First-principles data

When polar orthorhombic Hf₀.₅Zr₀.₅O₂ (space group 29) with cation-site Sr at 3.12% and compensating O vacancies on 1.56% of the O sublattice (at zero stress, single quasirandom Zr₁₆Hf₁₅SrO₆₃ supercell without domain walls, tensor axes: 1 long axis, 3 along P (P = 0 in fluorite)) is calculated with r²SCAN+rVV10 (remark: not checked against measurements), the elastic constant C44 is 89 GPa, the elastic constant C55 is 86 GPa and the elastic constant C66 is 120 GPa.

When GaN (wurtzite), Zn content 4.17% and Zr content 4.17% of cation sites (σ = 0, single SQS configuration, Ga₄₄Zn₂Zr₂N₄₈) is calculated with r²SCAN+rVV10, the volume per cation is 22.99 Å^3, the lattice parameter ratio c/a is 1.623 and the ⟨u⟩ is 0.3776.

We ran rev-vdW-DF2 on r²SCAN+rVV10 geometries on the reaction Si-CH3 + H2S → Si-SH + CH4 of one molecule with one Si-CH3 bond in hydrogenated amorphous SiCN with 39 atomic percent hydrogen (simulated as Si₃₆N₂₂C₂₈H₅₄) (site selected for a low-lying product state, Si–C distance 1.87 Å, first shell of 2 N and 2 C for the attacked Si, 3 H and 1 Si for the leaving C, Si–C–neighbor angles 109°, 110°, 114°) (remark: the same calculation in r2SCAN+rVV10 missed its lab check on reaction energies; the glass is a bond-switching model) and found that its ΔE_rxn (vs. free molecule + empty glass, by-product removed to the gas phase, negative = favourable) is -1.03 eV.

When I in place of one Si atom 0.3 Å below the Si-terminated C49-TiSi2(021) surface (axes a < c < b, I relaxes off the site) is calculated with rev-vdW-DF2 (remark: this method missed its lab check on pure metals; the real surface would probably be partly covered by its own adatoms), the substitution energy of I for Si (I referenced to gas-phase HI minus ½ H₂, Si to solid Si) is -1.26 eV and the E_segr from a like site at 5.1 Å depth to this site (negative if exothermic) is -4.22 eV.

When H adatom on freestanding monolayer 1T-PtSe₂ is calculated with dielectric-dependent range-separated hybrid r²SCAN (remark: such values missed their lab check), the E(0/+1) - E_VBM is 1.00 eV, the E_CBM - E(0/+1) is 1.48 eV, the ε(+1/0) − E_vac is -5.45 eV, the E(-1/0) - E_VBM is 2.01 eV, the E_CBM - E(-1/0) is 0.47 eV and the ε(0/-1) − E_vac is -4.44 eV.

We ran r²SCAN ΔSCF on r²SCAN+rVV10 geometries on a surface Ta atom (bonded to H and 5 N; 0.6 Å below the adsorbate-free surface's top heavy atom; one of 4 alike) beside reacted SiH4 (split into SiH2 (on N and Ta) and 2 × H (on Ta)) on TaN(100) (cubic, clean, distorted) (θ = 0.65 nm⁻²) (remark: its lab check passed, but had no case like this; the thin slab distorts; the surface is metastable, as it has a lower form; the slab is probably too thin, so it may be 0.4 eV off; its calibration, in a metal, may not carry over; other products may be lower) and found that its Ta 4f7/2 core-level binding energy (CLBE, Fermi-level reference, aligned to one measured peak) is 23.70 eV.

We ran hybrid DFT (HSE06) on W_In with added H near the a-Al₂O₃/a-In₃GaZn₂O₈ interface (depth in a-In₃GaZn₂O₈ = 0.3 Å, relative to interface 1) (remark: one site in one model; not checked against measurements) and found that its Eb(H) referenced to H interstitial 5.3 Å inside a-In₃GaZn₂O₈, bound > 0, EF = EV of a-In₃GaZn₂O₈ is -1.64 eV, its EB, positive when bound, relative to interstitial H 5.3 Å deep in amorphous In₃GaZn₂O₈, EF at the centre of the amorphous In₃GaZn₂O₈ gap is -1.64 eV and its Eb (positive if bound) vs. interstitial H 5.3 Å into amorphous In₃GaZn₂O₈, EF at the conduction band minimum of amorphous In₃GaZn₂O₈ is -1.64 eV.

When the reaction O-H* + Hf(NEtMe)4 → O-Hf(NEtMe)3* + HNEtMe (Hf(NEtMe)4 = tetrakis(ethylmethylamido)hafnium) at a full inhibitor layer of butanethiol (bound by BuSH + OH* → C4H9S* + H2O; 3.3 per nm²) on amorphous HfO₂ with 6.7 OH/nm² (1.19 nm² periodic slab, gas held at 10 Pa) is calculated with transition-state theory on ωB97M-V//r²SCAN+rVV10 (remark: not checked against measurements; a surface atom is drawn up, over an unknown barrier; from a constrained structure, not a true saddle; one patch of a glass that a learned potential made; the separated products may be too high; with estimated vibrations), the log10 of net reaction events per site per second at 150 °C, disregarding competing reactions is -14.0, the log10 of net reaction events per site per second at 250 °C, disregarding competing reactions is -12.7 and the log10 of net reaction events per site per second at 350 °C, disregarding competing reactions is -11.8.

We ran harmonic transition-state theory on rev-vdW-DF2 on the hexagonal MoSi₂(101̄1) surface reaction MoCl₂(ad) + H(ad) → MoCl(ad) + HCl(ad) (Si termination) (remark: this method missed its lab check on barriers; the saddle is only one stage's, and another may be higher; the path may not begin at the reactant's pose; DFT didn't follow the whole path) and found that its log10(k_rev/s⁻¹) at 300 °C, per site at unit coverages is 11.3.

We ran r²SCAN with spin–orbit coupling on La₃Tl₅ intermetallic (space group Cmcm, #63) (structure optimized with r2SCAN, axes chosen so that c > a > b) and found that its Sharvin conductance per unit area through the (111) plane is 0.193 ×10¹⁵ S/m².

We ran transition-state theory on rev-vdW-DF2//r²SCAN+rVV10 on the reaction RuO4 → RuO3* + O* at a full inhibitor layer of pivalic acid (bound by tBuCOOH → C5H9O2* + ½ H2; 3.8 per nm²), less one molecule per cell, on clean Ru(0001) (1.57 nm² periodic slab, gas held at 10 Pa) (remark: not checked against measurements; an unconfirmed saddle; other bonds change too; with estimated vibrations) and found that its log10 of net reaction events per site per second at 150 °C, disregarding competing reactions is 4.3, its log10 of net reaction events per site per second at 250 °C, disregarding competing reactions is 4.3 and its log10 of net reaction events per site per second at 350 °C, disregarding competing reactions is 4.2.

We ran DFT (r2SCAN) on Hf on Si's site next to Mg on Si's site in β-Si3N4 (space group P63/m) (charge -2, C1 but nearly Cs symmetry, local vibrational mode: the highest of 4, mostly of atoms other than the defect's Mg) and found that its harmonic wavenumber is 1221 cm⁻¹.